{"formula": "face-centred cubic Rh(001) / F / face-centred cubic Rh(001) stack with F at 6.9 × 10¹⁴ cm⁻²", "case": "stack order bottom → top, close-packed rows ∥", "xc": "LAK + Landauer transport", "remark": "the same calculation in r2SCAN missed its lab check on sharp joins of pure metals; an idealized interface", "specific resistance [fΩ m²]": 0.370, "mean electron reflection probability [%]": 47.1, "Landauer conductance per area [×10¹⁵ S/m²]": 1.273}
{"formula": "Σ75 (7-51)[11-2] symmetric tilt grain boundary in rock-salt HfN", "xc": "PBEsol + Landauer transport", "remark": "the same calculation in r2SCAN missed its lab check on pure metals' clean boundaries", "specific resistance [fΩ m²]": 1.21, "mean electron reflection probability [%]": 58.3, "Landauer conductance per area [×10¹⁵ S/m²]": 0.4826}